1. tetragonal intermetallic La₈Sn₅Bi (310) surface in I4̄: r2SCAN adsorption energy of the undissociated NH₃ molecule with the r²SCAN meta-GGA -1.06 eV